{"compound": "CaPt2Si2", "space_group": "P4/nmm", "method": "DFT (r2SCAN)", "electrons per atom (filled shells, Pt 5d)": 9.0, "band centre from the Fermi level (filled shells, Pt 5d) [eV]": -4.43, "electrons per atom (filled shells, Si 3p)": 3.0, "band centre from the Fermi level (filled shells, Si 3p) [eV]": -4.11}
{"compound": "Tl2PuSbSe4", "space_group": "P2/m", "method": "r2SCAN+rVV10", "electrons per atom (filled shells, Tl 6s)": 1.9, "band centre from the valence band top (filled shells, Tl 6s) [eV]": -4.84, "electrons per atom (filled shells, Tl 6p)": 1.0, "electrons per atom (filled shells, Pu 6d)": 2.0, "electrons per atom (filled shells, Pu 5f)": 5.3, "band centre from the valence band top (filled shells, Pu 5f) [eV]": -0.57}
{"compound": "Rb2GdF6", "space_group": "P-62m", "method": "DFT (r2SCAN)", "electrons per atom (filled shells, Rb 4p)": 6.0, "band centre from the Fermi level (filled shells, Rb 4p) [eV]": -6.76, "electrons per atom (filled shells, Gd 5d)": 0.9, "band centre from the Fermi level (filled shells, Gd 5d) [eV]": -2.11, "electrons per atom (filled shells, Gd 4f)": 7.0, "band centre from the Fermi level (filled shells, Gd 4f) [eV]": -0.47}
{"compound": "C9H11Cl2NO2", "space_group": "C2/m", "method": "r2SCAN+rVV10", "electrons per atom (filled shells, N 2p)": 3.8, "band centre from the valence band top (filled shells, N 2p) [eV]": -5.28, "electrons per atom (filled shells, Cl 3p)": 5.1, "band centre from the valence band top (filled shells, Cl 3p) [eV]": -2.46}
{"compound": "Ba-Bi compound BaBi3", "space_group": "Cmcm", "method": "r2SCAN+rVV10", "electrons per atom (filled shells, Ba 5p)": 6.0, "band centre from the Fermi level (filled shells, Ba 5p) [eV]": -14.14, "electrons per atom (filled shells, Bi 6s)": 1.9, "band centre from the Fermi level (filled shells, Bi 6s) [eV]": -10.91, "electrons per atom (filled shells, Bi 6p)": 3.5, "band centre from the Fermi level (filled shells, Bi 6p) [eV]": -2.52}
{"compound": "strontium ruthenium gallium carbide (SrRu2Ga2C)", "space_group": "P4/mmm", "method": "DFT (r2SCAN)", "electrons per atom (filled shells, C 2p)": 3.1, "band centre from the Fermi level (filled shells, C 2p) [eV]": -4.74}
{"compound": "Rh-Cu-Ag-Zn compound RhCuAgZn", "space_group": "F-43m", "method": "DFT (r2SCAN)", "electrons per atom (filled shells, Zn 3d)": 10, "band centre from the Fermi level (filled shells, Zn 3d) [eV]": -7.38}
{"compound": "NiZrSnS3", "space_group": "Cmcm", "method": "r2SCAN+rVV10", "electrons per atom (filled shells, Ni 3d)": 8.8, "band centre from the Fermi level (filled shells, Ni 3d) [eV]": -2.02, "electrons per atom (filled shells, Zr 4d)": 2.8, "electrons per atom (filled shells, Sn 5s)": 1.9, "band centre from the Fermi level (filled shells, Sn 5s) [eV]": -6.50, "electrons per atom (filled shells, Sn 5p)": 1.8}
{"compound": "yttrium nickel platinum silicide (Y2NiPt3Si4)", "space_group": "P-4m2", "method": "DFT (r2SCAN)", "electrons per atom (filled shells, Y 4d)": 2.2, "band centre from the Fermi level (filled shells, Y 4d) [eV]": -2.91, "electrons per atom (filled shells, Ni 3d)": 8.9, "band centre from the Fermi level (filled shells, Ni 3d) [eV]": -2.05, "electrons per atom (filled shells, Pt 5d)": 8.9, "band centre from the Fermi level (filled shells, Pt 5d) [eV]": -4.76}
{"compound": "Sr2Ga2SiO7", "space_group": "P21", "method": "DFT (r2SCAN)", "electrons per atom (filled shells, O 2p)": 5.1, "band centre from the valence band top (filled shells, O 2p) [eV]": -2.04}
{"compound": "ScFePd4Ga2", "space_group": "P4/mmm", "method": "DFT (r2SCAN)", "electrons per atom (filled shells, Ga 4s)": 1.2, "band centre from the Fermi level (filled shells, Ga 4s) [eV]": -7.20, "electrons per atom (filled shells, Ga 4p)": 2.5, "band centre from the Fermi level (filled shells, Ga 4p) [eV]": -3.46}
{"compound": "lanthanum platinum indium antimonide (La2Pt4InSb3)", "space_group": "P-4m2", "method": "DFT (r2SCAN)", "electrons per atom (filled shells, Sb 5p)": 3.4, "band centre from the Fermi level (filled shells, Sb 5p) [eV]": -4.16}
{"compound": "Hf3Cu2", "space_group": "I4/mmm", "method": "DFT (r2SCAN)", "electrons per atom (filled shells, Hf 5d)": 3.1, "band centre from the Fermi level (filled shells, Hf 5d) [eV]": -1.79, "electrons per atom (filled shells, Cu 3d)": 9.7, "band centre from the Fermi level (filled shells, Cu 3d) [eV]": -3.55}
{"compound": "β-BiFeO3", "space_group": "Pnma", "method": "r2SCAN+U", "electrons per atom (filled shells, Bi 6s)": 1.8, "band centre from the valence band top (filled shells, Bi 6s) [eV]": -8.49, "electrons per atom (filled shells, Bi 6p)": 1.3, "band centre from the valence band top (filled shells, Bi 6p) [eV]": -4.00, "electrons per atom (filled shells, Fe 3d)": 5.7, "band centre from the valence band top (filled shells, Fe 3d) [eV]": -5.85}
{"compound": "Ba3Pd8Bi", "space_group": "R3m", "method": "DFT (r2SCAN)", "electrons per atom (filled shells, Ba 5p)": 5.9, "band centre from the Fermi level (filled shells, Ba 5p) [eV]": -13.37, "electrons per atom (filled shells, Pd 4d)": 9.5, "band centre from the Fermi level (filled shells, Pd 4d) [eV]": -2.39, "electrons per atom (filled shells, Bi 6s)": 1.8, "band centre from the Fermi level (filled shells, Bi 6s) [eV]": -11.02}
{"compound": "lanthanum rhodium germanide (La3Rh4Ge4)", "space_group": "I-43m", "method": "DFT (r2SCAN)", "electrons per atom (filled shells, La 5d)": 2.1, "band centre from the Fermi level (filled shells, La 5d) [eV]": -2.72, "electrons per atom (filled shells, La 4f)": 0.2, "band centre from the Fermi level (filled shells, La 4f) [eV]": -2.09, "electrons per atom (filled shells, Rh 4d)": 8.3, "band centre from the Fermi level (filled shells, Rh 4d) [eV]": -3.13}
{"compound": "Hf-Zr-Rh compound Hf3Zr2Rh2", "space_group": "C2/m", "method": "DFT (r2SCAN)", "electrons per atom (filled shells, Hf 5d)": 2.9, "band centre from the Fermi level (filled shells, Hf 5d) [eV]": -2.13, "electrons per atom (filled shells, Zr 4d)": 3.0, "band centre from the Fermi level (filled shells, Zr 4d) [eV]": -1.54, "electrons per atom (filled shells, Rh 4d)": 8.3, "band centre from the Fermi level (filled shells, Rh 4d) [eV]": -3.36}
{"compound": "Ta-V-Sn compound TaV5Sn2", "space_group": "P-4m2", "method": "DFT (r2SCAN)", "electrons per atom (filled shells, Ta 5d)": 4.2, "band centre from the Fermi level (filled shells, Ta 5d) [eV]": -2.05, "electrons per atom (filled shells, V 3d)": 4.0, "band centre from the Fermi level (filled shells, V 3d) [eV]": -1.44, "electrons per atom (filled shells, Sn 5s)": 1.3, "band centre from the Fermi level (filled shells, Sn 5s) [eV]": -8.56}
{"compound": "Tm4Os7Ge6", "space_group": "Im-3m", "method": "DFT (r2SCAN)", "electrons per atom (filled shells, Tm 5d)": 2.2, "band centre from the Fermi level (filled shells, Tm 5d) [eV]": -3.11, "electrons per atom (filled shells, Os 5d)": 7.1, "band centre from the Fermi level (filled shells, Os 5d) [eV]": -2.40, "electrons per atom (filled shells, Ge 4s)": 1.3, "band centre from the Fermi level (filled shells, Ge 4s) [eV]": -9.17}
{"compound": "Li3Cu3Ta2S8", "space_group": "I222", "method": "DFT (r2SCAN)", "electrons per atom (filled shells, Cu 3d)": 9.7, "band centre from the valence band top (filled shells, Cu 3d) [eV]": -1.92, "electrons per atom (filled shells, Ta 5d)": 3.7, "electrons per atom (filled shells, S 3p)": 4.8, "band centre from the valence band top (filled shells, S 3p) [eV]": -2.88}
{"compound": "Y2GeMoO8", "space_group": "I-4", "method": "DFT (r2SCAN)", "electrons per atom (filled shells, Y 4d)": 1.1, "band centre from the valence band top (filled shells, Y 4d) [eV]": -2.99, "electrons per atom (filled shells, Ge 4s)": 0.6, "band centre from the valence band top (filled shells, Ge 4s) [eV]": -6.26, "electrons per atom (filled shells, Ge 4p)": 0.9, "band centre from the valence band top (filled shells, Ge 4p) [eV]": -3.35}
{"compound": "RbIrH2Cl8", "space_group": "P-1", "method": "r2SCAN+rVV10", "electrons per atom (filled shells, Rb 4p)": 6.0, "band centre from the valence band top (filled shells, Rb 4p) [eV]": -9.15, "electrons per atom (filled shells, Ir 5d)": 6.9, "band centre from the valence band top (filled shells, Ir 5d) [eV]": -3.84, "electrons per atom (filled shells, H 1s)": 0.4, "band centre from the valence band top (filled shells, H 1s) [eV]": -5.64}
{"compound": "Y-Cr-Ir compound Y2CrIr3", "space_group": "R-3m", "method": "DFT (r2SCAN)", "electrons per atom (filled shells, Y 4d)": 2.1, "band centre from the Fermi level (filled shells, Y 4d) [eV]": -2.80, "electrons per atom (filled shells, Cr 3d)": 5.0, "band centre from the Fermi level (filled shells, Cr 3d) [eV]": -2.23, "electrons per atom (filled shells, Ir 5d)": 8.0, "band centre from the Fermi level (filled shells, Ir 5d) [eV]": -3.01}
{"compound": "CaNi6As4", "space_group": "P-6m2", "method": "DFT (r2SCAN)", "electrons per atom (filled shells, Ni 3d)": 8.9, "band centre from the Fermi level (filled shells, Ni 3d) [eV]": -2.19, "electrons per atom (filled shells, As 4s)": 1.7, "band centre from the Fermi level (filled shells, As 4s) [eV]": -12.33, "electrons per atom (filled shells, As 4p)": 3.9, "band centre from the Fermi level (filled shells, As 4p) [eV]": -4.76}
{"compound": "Ca3Pt4As4", "space_group": "Pmmm", "method": "DFT (r2SCAN)", "electrons per atom (filled shells, Pt 5d)": 9.0, "band centre from the Fermi level (filled shells, Pt 5d) [eV]": -3.57, "electrons per atom (filled shells, As 4s)": 1.7, "band centre from the Fermi level (filled shells, As 4s) [eV]": -11.89, "electrons per atom (filled shells, As 4p)": 4.0, "band centre from the Fermi level (filled shells, As 4p) [eV]": -4.06}
{"compound": "magnesium iron vanadium oxide (MgFeVO4)", "space_group": "P41", "method": "r2SCAN+U", "electrons per atom (filled shells, Fe 3d)": 5.7, "band centre from the valence band top (filled shells, Fe 3d) [eV]": -6.89, "electrons per atom (filled shells, V 3d)": 3.1, "band centre from the valence band top (filled shells, V 3d) [eV]": -2.51, "electrons per atom (filled shells, O 2p)": 5.2, "band centre from the valence band top (filled shells, O 2p) [eV]": -4.28}
{"compound": "Ca3Th2ZrP6", "space_group": "C2/m", "method": "DFT (r2SCAN)", "electrons per atom (filled shells, Th 6d)": 2.5, "electrons per atom (filled shells, Th 5f)": 0.6, "band centre from the valence band top (filled shells, Th 5f) [eV]": -1.20, "electrons per atom (filled shells, Zr 4d)": 2.7, "electrons per atom (filled shells, P 3p)": 4.2, "band centre from the valence band top (filled shells, P 3p) [eV]": -1.77}
{"compound": "Na4Ba3As4", "space_group": "Immm", "method": "r2SCAN+rVV10", "electrons per atom (filled shells, Ba 5p)": 6.0, "band centre from the valence band top (filled shells, Ba 5p) [eV]": -13.66, "electrons per atom (filled shells, As 4s)": 1.8, "band centre from the valence band top (filled shells, As 4s) [eV]": -9.47, "electrons per atom (filled shells, As 4p)": 4.7, "band centre from the valence band top (filled shells, As 4p) [eV]": -1.46}
{"compound": "LiLaP4O12", "space_group": "C2/c", "method": "DFT (r2SCAN)", "electrons per atom (filled shells, La 5d)": 1.0, "band centre from the valence band top (filled shells, La 5d) [eV]": -3.03, "electrons per atom (filled shells, La 4f)": 0.2, "band centre from the valence band top (filled shells, La 4f) [eV]": -1.78, "electrons per atom (filled shells, P 3p)": 1.1, "band centre from the valence band top (filled shells, P 3p) [eV]": -5.26}
{"compound": "Ni(H3PO4)2(H2PO4)2", "space_group": "P-1", "method": "r2SCAN+U+rVV10", "electrons per atom (filled shells, O 2p)": 5.0, "band centre from the valence band top (filled shells, O 2p) [eV]": -3.33}
{"compound": "rhodium zinc germanide (Rh3Zn2Ge)", "space_group": "Cmmm", "method": "DFT (r2SCAN)", "electrons per atom (filled shells, Ge 4p)": 2.8, "band centre from the Fermi level (filled shells, Ge 4p) [eV]": -4.89}
{"compound": "BaSrPdAu", "space_group": "F-43m", "method": "DFT (r2SCAN)", "electrons per atom (filled shells, Ba 5p)": 6.0, "band centre from the Fermi level (filled shells, Ba 5p) [eV]": -13.96, "electrons per atom (filled shells, Pd 4d)": 9.7, "band centre from the Fermi level (filled shells, Pd 4d) [eV]": -2.53, "electrons per atom (filled shells, Au 5d)": 9.8, "band centre from the Fermi level (filled shells, Au 5d) [eV]": -4.71}